Calculated properties

Compound	Symmetry	System	Method	Remark	Result
clean (001) surface of Si0.25Ge0.75, 2×1-reconstructed	-	band of the rock of AsH2 bonded to Si (one mode per cell) at the reacting site after the step AsH3(g) → AsH2* + H* (at the two atoms of one dimer (bare Si and bare Si)), in-plane cell area of 2.5 nm²	DFT-PBEsol	not checked against measurements; the product may have lower forms	infrared intensity per cell for polarization perpendicular to the surface 1.7 km/mol
a bilayer of PtSSe (Se-Pt-S from the bottom) on PtSSe (S-Pt-Se from the bottom) sliding from AbC AcB to AbC BaC stacking	-	sites lettered from the bottom, anions in capitals	DFT (LDA)	not checked against measurements	a (fixed at the monolayer value) 3.596 Å; change in the electrostatic potential step (top vacuum minus bottom vacuum) -222.3 mV; switchable 2D polarization (half the absolute change in out-of-plane dipole moment per unit area) 0.984 pC/m; energy barrier to lateral sliding of the layers 30.65 meV per unit cell; sliding energy barrier per unit area 2.736 meV/Å²; maximum interfacial shear stress between the sliding layers 679 MPa
α-aluminum oxide	-	complex of substitutional Zr on the Al site and substitutional C on the O site (Zr_Al–C_O), charge state 0, total spin 1/2, approximate point group C1	PBEsol on HSE06 geometries	-	N↑ − N↓ summed over all Al atoms 0.03 electrons; N↑ − N↓ summed over all C atoms 0.69 electrons; N↑ − N↓ summed over all O atoms 0.20 electrons; N↑ − N↓ summed over all Zr atoms 0.08 electrons
α-cristobalite SiO2(101) surface with a single-silanol density of 4.9 nm⁻²	-	reaction O-H* + Mn(MeCp)(CO)3 → O-Mn(CO)3* + MeCpH (first ligand exchange), A = 1.63 nm² per surface cell	transition-state theory on rev-vdW-DF2//r²SCAN+rVV10	r2SCAN+rVV10 missed its lab check on barriers; a higher saddle may lie on the way; the products lie above the transition state	log k (base 10, s⁻¹) referenced to the adsorbed state, T = 100 °C -13.6; log k (base 10, s⁻¹) referenced to the adsorbed state, T = 200 °C -7.9; log k (base 10, s⁻¹) referenced to the adsorbed state, T = 300 °C -4.2; log k (base 10, s⁻¹) referenced to the adsorbed state, T = 400 °C -1.6
reaction Rh(CH3C(O)CHC(CH2)O)(acac)2* → Rh(acac)2* + CH3C(O)CHC(CH2)O* on Rh(111) precovered with 23.5 B per nm²	-	1.57 nm² cell, acac: acetylacetonate	optB88-vdW//rev-vdW-DF2	the same calculation in rev-vdW-DF2 missed its lab check on clean surfaces' barriers; the surface itself rearranges; the layer rearranges into a lower form than its reference; the layer has a lower arrangement that the search missed; counts from the reactant's rearranged layer; the search may have missed a lower arrangement of the layer	forward barrier E_a,fwd, referenced to the adsorbed reactant 0.48 eV
La in place of Hf paired with a vacancy of O at the 180° domain wall on (100) in polar orthorhombic (Pca21) HfO2	-	with the tetragonal pattern reversed and the polar layers in register, charge +1, defect at (0, 0, 0) and (-0.25, -0.25, 0.25) of the non-polar parent's cell, 3-fold O site, one defect per 51 Å² of wall, wall moving with oxygen crossing the cation plane	r²SCAN on r²SCAN+rVV10 geometries	not checked against measurements	intrinsic domain-wall motion barrier (no defect) for the same wall area 0.090 eV
hydroxyl-covered monoclinic ZrO2(-111) with a bridging OH density of 4.5 × 10¹⁴ cm⁻²	-	O atom (bonded to C; one of 2 alike) of intact adsorbed tricarbonyl(1,3-cyclohexadiene)ruthenium, surface coverage 0.75 nm⁻²	HSE06 ΔSCF on r²SCAN+rVV10 geometries	not checked against measurements	core-level O 1s binding-energy shift (relative to O bonded to C in gaseous Ru(chd)(CO)3) -0.37 eV
non-crystalline In–Ga–Zn oxide with [In]:[Ga]:[Zn] = 1:4:1	-	O atom (bonded to 1 In and 2 Ga; 2.64 Å from the defect) at interstitial H (charge +1; as a hydroxyl; nearest metals Zn at 2.4 Å, Ga at 2.5 Å, Ga at 2.5 Å, In at 2.7 Å and In at 2.8 Å)	DFT-r2SCAN	not checked against measurements; a learned potential made the glass; without the cell's charged background, about 0.2 eV higher per unit of positive charge; with the core hole its sign may differ	initial-state O 1s core-level shift (CLS) from the mean O binding energy in the defect-free film 0.08 eV; initial-state chemical shift of the O 1s XPS binding energy from the same atom's defect-free value 0.22 eV
amorphous Ga-Zn oxide (Ga:Zn = 1:5)	-	O atom (bonded to 4 Zn; 2.92 Å from the defect) at an O vacancy holding two H (charge +2; as one H on metal and a hydroxyl; the missing O was bonded to 4 Zn; nearest metals Zn at 1.9 Å, Zn at 1.9 Å, Zn at 2.3 Å, Zn at 2.9 Å and Zn at 3.1 Å)	DFT-r2SCAN	not checked against measurements; a learned potential made the glass; without the cell's charged background, about 0.2 eV higher per unit of positive charge; with the core hole its sign may differ	initial-state O 1s core-level shift (CLS) from the mean O binding energy in the defect-free film 0.18 eV; initial-state chemical shift of the O 1s XPS binding energy from the same atom's defect-free value 0.15 eV
non-crystalline In–Ga–Zn oxide with [In]:[Ga]:[Zn] = 2:1:2	-	Ga atom (bonded to 5 O; 3.19 Å from the defect) at an O vacancy holding one H (charge +1; as H on metal; the missing O was bonded to 2 In and 1 Zn; nearest metals In at 2.1 Å, Zn at 2.5 Å, Zn at 2.6 Å, In at 2.7 Å and Zn at 3.2 Å)	DFT-r2SCAN	such values missed their lab check; a learned potential made the glass; the sign means little, as η is near 1	nuclear quadrupole coupling constant C_Q of ⁷¹Ga 20.9 MHz; EFG asymmetry parameter η 0.92
gaseous Sn(NEtMe)4	-	name: tetrakis(ethylmethylamido)tin	binary-encounter-Bethe (BEB) theory on G0W0 levels//ωB97X-D3(BJ)	this method missed its lab check	total electron-impact ionization cross section at the peak 51.1 Å²
silicon carbide (SiC)	No. 216	F substituting for C at the C-core Lomer edge dislocation, Burgers vector 1/2⟨110⟩, line along ⟨110⟩, glide plane (001), core structure: 5/7 ring, one defect per 12.3 Å of line	dielectric-dependent r²SCAN hybrid on r²SCAN geometries	the same calculation in r2SCAN missed its lab check in Si; may be much too strong, as the cell's other dislocations add to the shear; the crystal between the cell's cores is strongly sheared	defect–dislocation interaction energy at E_F = E_g/2 above the VBM, attraction counted as positive, charge +1 at the core and +2 in bulk 2.41 eV
free-standing (001) slab of polar orthorhombic (Pca21) Hf0.5Zr0.5O2 with 6 cation layers	-	polar axis c, Hf and Zr in alternate planes, 1×2 cell, with 2 × (OH⁻ added on the positive face and H⁺ added on the negative face), doped with 1 N for O and 1 F for O per 53 Å² cell, dopants in the middle layers	r²SCAN+rVV10	not checked against measurements; sensitive to the arrangement of H; its sign can depend on which middle layer the dopants took	doping-induced change in the vacuum level difference (positive polar surface minus negative polar surface) -0.25 eV
(0001)-oriented wurtzite AlN between short-circuited titanium-terminated TiN(111) electrodes	-	8 cation planes thick, rock-salt TiN strained to fit the film, abrupt single-domain model, with 1/3 N added for each outermost cation at its top interface	PBEsol on r²SCAN+rVV10 geometries	not checked against measurements; such voltages were far off in lab checks, mostly with the wrong sign	V_bi at D = 0 (top electron barrier minus bottom) 0.62 V
amorphous oxide of In and Ga in the atomic ratio 1:2	-	O atom (bonded to 2 In and 1 Ga; to 2 In and 2 Ga without the defect; 3.59 Å from the defect) at interstitial H (charge +1; as a hydroxyl; nearest metals Ga at 2.4 Å, In at 2.8 Å, Ga at 2.8 Å, In at 3.0 Å and Ga at 3.1 Å)	LAK on r²SCAN geometries	such values missed their lab check; a learned potential made the glass	¹⁷O quadrupole coupling C_Q (eQV_zz/h) 4.77 MHz
perovskite SrZrO3 with 1 Y for Zr and 1 F for O in 8 formula units	-	lowest arrangement found, stress-free, space group P1, pseudocubic axes a ≤ b ≤ c	DFT-PBEsol	not checked against measurements; includes local shifts around the defects	polar displacement parallel to a averaged over zirconium sites 0.016 Å; average Zr polar off-centering along b 0.002 Å; polar displacement parallel to c averaged over zirconium sites 0.007 Å
bare InP(110)	-	etch step Cl2(g) → Cl (on 1 In and 1 P) + Cl (on 1 In), with the surface's In-P parted (Cl2 breaking its Cl-Cl bond), 1.47 nm² cell	transition-state theory on RPBE//r²SCAN+rVV10	not checked against measurements	lg(r/s⁻¹) per free surface site at 600 °C, starting from the gas at a pressure of 1 Torr 2.5; common logarithm of the elementary-step rate constant in s⁻¹ at 25 °C, referenced to the adsorbed state 9.0; common logarithm of the elementary-step rate constant in s⁻¹ at 250 °C, referenced to the adsorbed state 10.5
gaseous PdF(hfac)	-	name: fluoro(hexafluoroacetylacetonato)palladium	PBE0-D3(BJ)//ωB97X-D3(BJ)	not checked against measurements	vertical IP 10.00 eV; adiabatic ionization potential 9.84 eV; VEA 2.62 eV; AEA 3.16 eV; vertical photodetachment energy of the anion 3.96 eV
(111)-oriented germanium in which every top surface atom carries one H atom	-	etch step (*Ge)2Ge(OH)2 + H2O(g) + H2O(g) → (*Ge)Ge(OH)3 + *GeH + H2O(g) (H2O breaking the Ge-Ge back bond, with a second H2O as the proton's relay; once the site has reacted with 1 H2O), simulation cell of 1.25 nm²	r²SCAN+rVV10	-	Δμ_⊥ per cell (initial surface → TS, outward positive) 0.26 e Å; Δμ per cell along the outward normal (final minus initial surface, any gaseous product removed) 0.02 e Å
hafnium mononitride (HfN)	No. 225	I interstitial (I_i), most stable configuration, I on the site of a displaced N atom, 6 Hf and 12 N neighboring I, host N left off lattice positions, I from HI with H2 evolution	r²SCAN+rVV10 on rescaled r²SCAN geometries	not checked against measurements; the lowest interstitial has a host atom off its site, which may take a high barrier to reach; the small cell strains the interstitial, raising its energy	E_sol (no ZPE) 14.20 eV; energy of dissolution (r2SCAN ZPVE included) 14.23 eV
CH3* on Si-terminated C54-TiSi2(111) precovered by Cl* at 10.3 nm⁻²	-	in-plane cell area 1.36 nm²	optB88-vdW//rev-vdW-DF2	the same calculation in rev-vdW-DF2 missed its lab check on clean surfaces; the surface itself rearranges; the layer rearranges into a lower form than its reference; an adsorbed state may be short-lived; the layer has a lower arrangement that the search missed; may include a further rebuilding of the surface	E_ads (negative if bound) -1.85 eV
monoclinic hafnia	-	complex of substitutional Mg on the Hf site and substitutional F on the O site (Mg_Hf–F_O), charge 0, spin 1/2, on the O site with 3 Hf at a mean 2.08 Å, about C1 symmetry, nucleus: Hf with 7 O at 2.03 to 2.22 Å, 2.17 Å from the atom with the most spin	DFT-HSE06	this charge is never the stable one; the isotropic part lacks core polarization	hafnium-177 hyperfine interaction tensor eigenvalue closest to zero -17.9 MHz; principal component of A(¹⁷⁷Hf) with the second-largest magnitude -18.6 MHz; ¹⁷⁷Hf A-tensor eigenvalue of largest magnitude -20.7 MHz
cobalt monosilicide (CoSi)	No. 198	interstitial He diffusion, at 1 bar He, assuming a dilute solution and no compound formation	r²SCAN + harmonic transition-state theory	not checked against measurements	log10 permeability in atoms/(m·s) at 100 °C -70.3; log10 permeability in atoms/(m·s) at 400 °C -32.0; log10 permeability in atoms/(m·s) at 800 °C -14.2
In on Zr's site in amorphous ZrB2	-	mean over sites	DFT-r2SCAN	not checked against measurements; a learned potential made the glass; sites were chosen for an easy hop of the host's atom	solute–vacancy binding energy for an adjacent Zr vacancy (positive = attraction) 0.30 eV